Simulation summary

K2Ca2OsO6 (space group C2/m); r2SCAN meta-GGA; magnetic moment per atom 0.00 μB/atom